Calculated properties

| compound | symmetry | functional | result |
|---|---|---|---|
| CaSn$_2$O$_2$(PO$_4$)$_2$ | Fddd | DFT (r2SCAN) | mean Ca Bader volume 12.8 Å3; mean Sn Bader volume 10.1 Å3; mean P Bader volume 2.8 Å3; mean O Bader volume 14.4 Å3 |
| Ba$_2$Ag$_2$AsP | P$\bar{6}$m2 | r²SCAN+rVV10 | mean Ba Bader volume 26.4 Å3; mean Ag Bader volume 23.4 Å3; mean As Bader volume 30.2 Å3; mean P Bader volume 29.1 Å3 |
| DyHg3 | P63/mmc | DFT (r2SCAN) | mean Dy Bader volume 17.2 Å3; mean Hg Bader volume 25.2 Å3 |
| Sc$_6$Ru$_7$Al$_{16}$ | Fm$\bar{3}$m | DFT (r2SCAN) | mean Sc Bader volume 12.8 Å3; mean Ru Bader volume 35.0 Å3; mean Al Bader volume 9.1 Å3 |
| Ti4Ni3Zn2 | C2/m | DFT (r2SCAN) | mean Ti Bader volume 11.0 Å3; mean Ni Bader volume 15.9 Å3; mean Zn Bader volume 15.6 Å3 |
| SmRu4Sn6 | I-42m | DFT (r2SCAN) | mean Sm Bader volume 19.9 Å3; mean Ru Bader volume 19.7 Å3; mean Sn Bader volume 22.3 Å3 |
| Y$_8$BTe$_4$S$_3$ | R$\bar{3}$m | r²SCAN+rVV10 | mean Y Bader volume 16.2 Å3; mean B Bader volume 26.4 Å3; mean Te Bader volume 38.6 Å3; mean S Bader volume 28.1 Å3 |
| C$_3$H$_7$N$_9$O | P2$_1$/c | r²SCAN+rVV10 | mean C Bader volume 5.6 Å3; mean H Bader volume 2.7 Å3; mean O Bader volume 14.7 Å3; mean N Bader volume 14.3 Å3 |
| MgRh$_6$P$_4$ | P$\bar{6}$m2 | DFT (r2SCAN) | mean Mg Bader volume 5.8 Å3; mean Rh Bader volume 15.0 Å3; mean P Bader volume 13.8 Å3 |
| ScMnNiP$_2$ | I$\bar{4}$m2 | DFT (r2SCAN) | mean Sc Bader volume 10.8 Å3; mean Mn Bader volume 10.8 Å3; mean Ni Bader volume 11.8 Å3; mean P Bader volume 17.2 Å3 |
| Li$_3$PtIn$_3$O$_8$ | R$\bar{3}$m | DFT (r2SCAN) | mean Li Bader volume 3.3 Å3; mean Pt Bader volume 12.3 Å3; mean In Bader volume 11.8 Å3; mean O Bader volume 14.1 Å3 |
| YSc$_3$Rh$_2$ | Pmc2$_1$ | DFT (r2SCAN) | mean Y Bader volume 17.1 Å3; mean Sc Bader volume 12.8 Å3; mean Rh Bader volume 35.2 Å3 |